Calculated properties

Formula; Symmetry; Functional; Result
Ru2TbP2; I4/mmm; r2SCAN; "lowest plasmon 18.31 eV; width of hyperbolic range 0.00 eV"
IrRh3Y4; P4/mmm; r2SCAN; "lowest plasmon 10.66 eV; width of hyperbolic range 0.00 eV"
Pd3LaSi; P4mm; r2SCAN; "lowest plasmon 22.81 eV; width of hyperbolic range 0.00 eV"
Fe2Al3Si3; P21/c; r2SCAN; "lowest plasmon 19.73 eV; width of hyperbolic range 0.00 eV"
YIr4B4; P42/n; r2SCAN; "lowest plasmon 21.63 eV; width of hyperbolic range 0.00 eV"
SnNb2Ta; P4_2/mmc; r2SCAN; "lowest plasmon 18.80 eV; width of hyperbolic range 0.00 eV"
HgSbP; P3m1; r2SCAN+rVV10; "lowest plasmon 14.94 eV; width of hyperbolic range 0.00 eV"
CsMn2P2; I4/mmm; r2SCAN; "lowest plasmon 18.94 eV; width of hyperbolic range 0.00 eV"
Sn2V; Fddd; r2SCAN; lowest plasmon 15.20 eV
Al2NiCo; P4/mmm; r2SCAN; "lowest plasmon 18.40 eV; plasmonic quality −ε1/ε2 at 633 nm 0.05"
GaCoGe; Pnma; r2SCAN; "lowest plasmon 16.87 eV; width of hyperbolic range 0.00 eV"
In5Ni6Mg; Immm; r2SCAN; "lowest plasmon 12.56 eV; width of hyperbolic range 0.00 eV"